A Ru atom (in C5H5Ru; bonded to 5 C, and to 2 O of the surface) of the adsorbed product of the step O-H* + RuCp2 → O-Ru(C5H5)* + CpH on α-cristobalite SiO2(101) surface with 4.9 single silanol groups per nm² (coverage = 0.61/nm2) was studied in r2SCAN+rVV10 (remark: the product may have lower forms), where its smallest bonded Ru–C distance equals 2.08 Å, its largest bonded Ru–C distance equals 2.13 Å, its shortest Ru(adsorbate)–O(surface) bond length equals 2.06 Å, its d_max(Ru–O_surf) equals 2.30 Å and its z − z(top heavy atom of the adsorbate-free surface) equals 1.0 Å.
A Ru atom (in C10H9Ru; bonded to 10 C) of the adsorbed product of the step RuCp2 → C10H9Ru* + H* (RuCp2 dissociates at a C-H bond of a ring) on uncovered (0001) face of ruthenium (coverage = 0.99/nm2) was studied in r2SCAN+rVV10 (remark: the product may have lower forms), where its smallest bonded Ru–C distance equals 2.16 Å, its largest bonded Ru–C distance equals 2.20 Å and its z − z(top heavy atom of the adsorbate-free surface) equals 3.8 Å.
A Ru atom (in C8H8O2Ru; bonded to 6 C, and to N of the surface) of the adsorbed product of the step Ru(chd)(CO)3 → Ru(chd)(CO)2* + CO (chd = 1,3-cyclohexadiene) on β-Si3N4(0001) (6.0 NH2/nm², 6.0 NH/nm²) (coverage = 0.67/nm2) was studied in r2SCAN+rVV10 (remark: the product may have lower forms), where its smallest bonded Ru–C distance equals 1.87 Å, its largest bonded Ru–C distance equals 2.23 Å, its Ru–N bond length to the surface equals 2.24 Å and its z − z(top heavy atom of the adsorbate-free surface) equals 2.2 Å.
Within r2SCAN+rVV10, a Ru atom (in C7H9Ru; bonded to 5 C, and to 3 O and Hf of the surface) of the adsorbed product of the step O-H* + Ru(EtCp)2 → O-Ru(EtCp)* + EtCpH on hydroxylated monoclinic HfO2(-111), with 2.3 terminal OH and 2.3 bridging OH per nm² (coverage 0.76 per nm²) (remark: the product may have lower forms) is found to have a smallest bonded Ru–C distance of 2.14 Å, a largest bonded Ru–C distance of 2.15 Å, a shortest Ru(adsorbate)–O(surface) bond length of 2.10 Å, a d_max(Ru–O_surf) of 2.25 Å, a Ru–Hf bond length to the surface of 2.83 Å and a z − z(top heavy atom of the adsorbate-free surface) of 0.2 Å.
A Ru atom (in C5H5Ru; bonded to 5 C, and to 4 Pt of the surface) of the adsorbed product of the step RuCp2 → Ru(C5H5)* + C5H5* on uncovered (111) face of platinum (coverage = 0.94/nm2) was studied in r2SCAN+rVV10 (remark: the program warned about the relaxation's electronic state; the product may have lower forms), where its smallest bonded Ru–C distance equals 2.16 Å, its largest bonded Ru–C distance equals 2.22 Å, its shortest Ru(adsorbate)–Pt(surface) bond length equals 2.46 Å, its d_max(Ru–Pt_surf) equals 2.92 Å and its z − z(top heavy atom of the adsorbate-free surface) equals 1.9 Å.
A Ru atom (bonded to 7 C, and to 2 Al of the surface) of intact adsorbed tricarbonyl(1,3-cyclohexadiene)ruthenium on bare (110) face of RuAl (coverage = 1.00/nm2) was studied in r2SCAN+rVV10, where its smallest bonded Ru–C distance equals 2.05 Å, its largest bonded Ru–C distance equals 2.35 Å, its shortest Ru(adsorbate)–Al(surface) bond length equals 2.64 Å, its d_max(Ru–Al_surf) equals 2.67 Å and its z − z(top heavy atom of the adsorbate-free surface) equals 2.1 Å.
Within r2SCAN+rVV10, a Ru atom (in C8H8O2Ru; bonded to 4 C, and to O and 3 Mo of the surface) of reacted tricarbonyl(1,3-cyclohexadiene)ruthenium (split into C8H8O2Ru (on Mo and O) and CO (on Mo)) on half-monolayer (2×1) phase of O in triply coordinated sites on Mo(110) (coverage = 0.89/nm2) (remark: other products may be lower) is found to have a smallest bonded Ru–C distance of 1.84 Å, a largest bonded Ru–C distance of 2.24 Å, a Ru–O bond length to the surface of 2.20 Å, a shortest Ru(adsorbate)–Mo(surface) bond length of 2.65 Å, a d_max(Ru–Mo_surf) of 3.39 Å and a z − z(top heavy atom of the adsorbate-free surface) of 1.3 Å.
A Ru atom (bonded to 7 C, and to 3 W of the surface) of intact adsorbed (2,4-dimethylpentadienyl)(ethylcyclopentadienyl)ruthenium on uncovered (110) face of tungsten (coverage = 0.88/nm2) was studied in r2SCAN+rVV10 (remark: partly dissociated, with a bond stretched by over 18%), where its smallest bonded Ru–C distance equals 2.11 Å, its largest bonded Ru–C distance equals 2.41 Å, its shortest Ru(adsorbate)–W(surface) bond length equals 2.70 Å, its d_max(Ru–W_surf) equals 2.80 Å and its z − z(top heavy atom of the adsorbate-free surface) equals 2.3 Å.
A Ru atom (bonded to 10 C) of intact adsorbed Ru(EtCp)2 on clean (-111)-oriented monoclinic ZrO2 surface (coverage = 0.75/nm2) was studied in r2SCAN+rVV10, where its smallest bonded Ru–C distance equals 2.15 Å, its largest bonded Ru–C distance equals 2.21 Å and its z − z(top heavy atom of the adsorbate-free surface) equals 3.5 Å.
A Ru atom (bonded to 7 C) of intact adsorbed tricarbonyl(1,3-cyclohexadiene)ruthenium on bare TiN(100) (coverage 0.86 per nm²) was studied in r2SCAN+rVV10, where its smallest bonded Ru–C distance equals 1.87 Å, its largest bonded Ru–C distance equals 2.25 Å and its z − z(top heavy atom of the adsorbate-free surface) equals 3.3 Å.
A Ru atom (in C8H10O2Ru; bonded to 6 C, and to Ta of the surface) of the adsorbed product of the step Ru(dmbd)(CO)3 → Ru(dmbd)(CO)2* + CO* (dmbd = 2,3-dimethylbutadiene) on uncovered (110) face of tantalum (coverage = 0.81/nm2) was studied in r2SCAN+rVV10 (remark: the product may have lower forms), where its smallest bonded Ru–C distance equals 2.10 Å, its largest bonded Ru–C distance equals 2.26 Å, its Ru–Ta bond length to the surface equals 2.72 Å and its z − z(top heavy atom of the adsorbate-free surface) equals 2.1 Å.